{"formula": "AlTlF4", "sg": "P4/mmm", "xc": "r2SCAN", "total magnetic moment per atom [μ_B/atom]": 0.00}
{"formula": "KZrSnF7", "sg": "Cmcm", "xc": "r2SCAN+rVV10", "mass per unit volume [g/cm^3]": 3.66, "formation energy with respect to competing phases [meV/atom]": 90, "E_coh per atom [eV atom⁻¹]": 5.02}